compound, symmetry, system, lab value, method, remark, result
LiAgAl2Se4, I-42m, "Hg substituting for Ag, 1 in 5", -, HSE06, "doubtful: a missing or small moment may come from starting with too little spin, or none", calculated energy separation between the highest filled and lowest empty states 0.000 eV
α-TeO₂, P4₁2₁2, "P_Te defect, 1 in 8", "undoped TeO2 (α, P41212): optical gap 3.75 eV", r²SCAN+rVV10, -, calculated maximum gap around the Fermi energy 2.007 eV
CuSi2P3, Cc, "As substituting for P (site 2 of 3), 1 in 18", -, r²SCAN+SOC, doubtful: it includes the strain energy of another functional's geometry, substitution energy 0.34 eV
monoclinic Ba₅Bi₂O₂(110) slab, C2/m, 10.3 Å film, -, LDA, -, IP 3.44 eV
orthorhombic HfPdSb(010) slab, Pnma, 6.5 Å film, -, MS-PBEl, -, calculated VBM–CBM gap 0.00 eV
orthorhombic Sr₄PtPd₅P₆, Immm, "Srᵢ⁰ defect, 32-atom cell, from the pure elements", -, PBEsol, -, E_form 3.49 eV
tetragonal In₂Al₃As₄Sb, I4̄m2, "V_As⁰ defect (site 1 of 2), 30-atom cell", -, OFR2, -, calculated maximum gap around the Fermi energy 0.636 eV; calculated energy separation between the highest filled and lowest empty states 0.000 eV
CrTi2ZrN4, R3m, "O substituting for N (next to 3 Cr and 3 Ti), 1 in 16", -, PBEsol+DMFT, -, maximum long-time d-shell magnetic moment in the paramagnetic phase 2.038 Bohr magnetons; largest instantaneous d-electron local moment 2.518 Bohr magnetons
rhombohedral WPt₅(101̄0) slab, R32, 6.9 Å film, -, HSE06, -, N(E) within ~0.2 eV of EF 0.586 states/eV per atom
tetragonal InGa₂AlSb₄, I4̄, "B_Al defect, 1 in 4", -, r2SCAN, -, lattice constant a 6.205 angstrom; lattice constant c 12.35 angstrom; mean dopant–neighbour distance over the 4 closest atoms 2.386 angstrom; relative change in mean atomic volume -2.667 %
rhombohedral ScHCl, R3̄m, -, -, rVV10, -, volume per atom 15.5 Å^3/atom
tetragonal Mo₂WPt₁₂, I4/m, -, -, PET-MAD-S 1.6 (machine-learned potential), -, K0 250 GPa
monoclinic Y₄PtGa₃, Cm, "Pt_Y⁰ defect (next to 5 Ga and 2 Pt), 32-atom cell, from the pure elements", -, HSE06, doubtful: it includes the strain energy of another functional's geometry, E_form 0.77 eV
CdCl2-type MgCl₂, -, -, -, rev-vdW-DF2, -, effective mass of electrons 0.37 m_e
monoclinic Tl₂WCl₄Br₂, C2/m, "V_Br⁰ defect, 36-atom cell, from the pure elements", -, PET-MAD-S 1.6 (machine-learned potential), -, E_form 2.85 eV
tetragonal Co₃Ag₂Cu₂(100) slab, I4mm, 5.3 Å film, -, BLYP, doubtful: it includes the strain energy of another functional's geometry, surface formation energy 1.03 J m-2
tetragonal Y₅Pd₄In(110) slab, P4/mmm, 4.9 Å film, -, r²SCAN+SOC, -, work function Φ 3.07 eV
monoclinic Bi₃InS₆, Cm, "I_S defect (site 3 of 6), 1 in 18", -, LDA, doubtful: it includes the strain energy of another functional's geometry, substitution energy 0.25 eV
monoclinic InAl₃Sb₄(010) slab, Cm, 11.1 Å film, -, HSE06, -, average distance from each atom to its closest neighbor 2.676 angstrom; separation of the film's two opposite outermost atomic planes 9.629 angstrom; shortest nearest-neighbor distance 2.629 angstrom
rhombohedral V₉W₄, R3̄m, "Vac_W⁰ defect (16-fold site), 52-atom cell", -, HSE06, -, N(E) within ~0.4 eV of EF 0.584 states/eV per atom
Ba4PtAg2, C2/m, -, -, MACE-MPA-0 (machine-learned potential), without LO-TO splitting, ω_max(Γ) 104 1/cm
tetragonal Ru₂CuAl₃, P4/nmm, "Bᵢ⁰ defect, 24-atom cell, from the pure elements", -, r²SCAN+SOC, doubtful: it includes the strain energy of another functional's geometry, E_form 3.23 eV
tetragonal Zr₂Ru₃In, P4/mmm, "Au_Ru defect (next to 6 Ru and 8 Zr), 1 in 12", -, mTASK, -, N(E) within ~0.4 eV of EF 0.282 states/eV per atom
hexagonal Rb₂GeF₆, P6₃mc, "V_F⁰ defect (5-fold site), 36-atom cell", -, HSE06, -, calculated maximum gap around the Fermi energy 4.123 eV; calculated energy separation between the highest filled and lowest empty states 2.081 eV; total spin moment ms of the cell 1 Bohr magnetons; maximum local spin moment 0.169 Bohr magnetons
tetragonal Sr₅O₄(001) slab, I4/m, 10.4 Å film, -, HSE06, -, IP 2.28 eV
MgAg5Ga6, C2/m, "(010) surface, 8.8 Å film", -, r2SCAN, -, average distance from each atom to its closest neighbor 2.708 angstrom; separation of the film's two opposite outermost atomic planes 7.177 angstrom; shortest nearest-neighbor distance 2.671 angstrom
Zr3RuRh2, P4/mmm, "neutral Rh-on-Ru antisite, 24-atom cell, from the pure elements", -, PBEsol, -, E_form -0.18 eV
rhombohedral K₃Ir₂O₆, R3̄, "Na_K defect, 1 in 12", -, LDA, doubtful: it includes the strain energy of another functional's geometry, substitution energy 0.49 eV
CoAgCu, C2/m, -, -, HISS, -, N(E) within ~0.4 eV of EF 0.229 states/eV per atom; spin polarization around the Fermi energy -13.83 %; maximum local spin moment 1.926 Bohr magnetons
InAl4P2As3, Imm2, "(100) surface, 8.0 Å film", -, MS2, -, IP 5.29 eV
orthorhombic SrCu₂GeSe₄, Ama2, "Ga_Ge defect, 1 in 4", -, HSE06, -, substitution energy -0.11 eV
tetragonal NbTa₈, I4/mmm, -, -, WC, -, N(E) within ~0.4 eV of EF 1.355 states/eV per atom